crystal; space group; method; reflectance (450 nm) [%]; reflectance (550 nm) [%]; reflectance (633 nm) [%]; reflectance (650 nm) [%]
Ca2GaSi; Amm2; r2SCAN; 41; 47; 50; 49
Ag1 Ni2 Se3; P-3m1, No. 164; r2SCAN; 50; 52; 54; 55
Bi1 Se6 Sn5; C2/m, No. 12; r2SCAN+rVV10; 66; 67; 62; 61
Au2CuAl; I-4m2; r2SCAN; 58; 65; 69; 69